Calculated properties

We ran r2SCAN molecular dynamics on one impact of a neutral 25 eV He atom on rearranged amorphous Si3N4 with NH2 and NH groups (perpendicular impact, aimed 1.12 Å laterally from a N atom lying 4.2 Å beneath the top and 0.41 Å from a Si atom 5.2 Å beneath the top, 0 K slab) (remark: the pseudopotentials make the closest collision's repulsion too low; one trajectory, not a mean; a learned potential made the glass) and found that its kinetic energy of the retained atoms at the end of the 116 fs run is 3.66 eV, its end-of-run PE gain (after 116 fs) is 5.70 eV and its cumulative energy removed by heat-bath damping at the end of the run (t = 116 fs) is 2.08 eV.

When one impact of a neutral 25 eV Xe atom on pristine (-111) facet of m-HfO2 (perpendicular impact, aimed 0.80 Å laterally from an O atom lying 1.2 Å beneath the top and 1.59 Å from a Hf atom 1.2 Å beneath the top, 0 K slab) is calculated with r2SCAN molecular dynamics (remark: one trajectory, not a mean), the kinetic energy of the retained atoms at the end of the 422 fs run is 6.04 eV, the end-of-run PE gain (after 422 fs) is 8.10 eV and the cumulative energy removed by heat-bath damping at the end of the run (t = 422 fs) is 7.14 eV.

We ran r2SCAN molecular dynamics on one impact of a neutral 25 eV Cl atom on uncovered Ru(0001) substrate (perpendicular impact, aimed 0.77 Å laterally from a surface Ru atom at the very top and 1.30 Å from a deeper Ru atom 2.0 Å beneath the top, 0 K slab) (remark: one trajectory, not a mean) and found that its kinetic energy of the retained atoms at the end of the 156 fs run is 5.89 eV, its end-of-run PE gain (after 156 fs) is 7.77 eV and its cumulative energy removed by heat-bath damping at the end of the run (t = 156 fs) is 1.20 eV.

When one impact of a neutral 25 eV Kr atom on a-SiO2 bearing 4.1 Si–CH3 groups per nm² (incident along the normal, on a line that passes 0.98 Å from H 1.2 Å above the top and 1.54 Å from H 1.4 Å above the top, slab at 0 K) is calculated with r2SCAN molecular dynamics (remark: the total energy wasn't well conserved; the error in the total energy is over a tenth of the energy lost; one trajectory, not a mean; a learned potential made the glass), the kinetic energy of the retained atoms at the end of the 678 fs run is 4.70 eV, the end-of-run PE gain (after 678 fs) is 4.04 eV and the cumulative energy removed by heat-bath damping at the end of the run (t = 678 fs) is 16.85 eV.